According to HSE06 hybrid DFT, Cs₁₂PbHg₁₁Sb₁₂Se₃₆ (space group Cm) has a volume per atom of 35.0 A^3/atom.